TPSS run on CdGeN2 [R3m], at 12 GPa (remark: doubtful) finished: DOS within ~0.2 eV of E_F = 0.086 states/eV per atom